Formula, Symmetry, System, Theory, Remark, Result
4H-carborundum, -, "Ag_i, 4H polytype, charge 0, spin 1/2, about Cs symmetry, nucleus: C with 4 Si at 1.87 to 1.96 Å and 1 Ag at 2.30 Å, 1.96 Å from the atom with the most spin, mean of 2 alike", PBEsol on HSE06 geometries, this charge is never the stable one, ¹³C Fermi contact term a 24.2 MHz; ¹³C anisotropic hyperfine parameter b (A∥ = a + 2b) 3.17 MHz; spin-up minus spin-down electron count in the atom's Voronoi cell 0.038 electrons
cubic carbon, "Fd-3m, #227", "Mg_C-N_C complex, charge 0, spin 1/2, about Cs symmetry, nucleus: C with 4 C at 1.48 to 1.55 Å, 1.48 Å from the atom with the most spin", HSE06, -, ¹³C Fermi contact term a -18.2 MHz; ¹³C anisotropic hyperfine parameter b (A∥ = a + 2b) 1.65 MHz; spin-up minus spin-down electron count in the atom's Voronoi cell 0.000 electrons; spin-up minus spin-down s occupation in the atom's PAW sphere -0.003 electrons; Np↑ − Np↓ in the atom's PAW sphere -0.006 electrons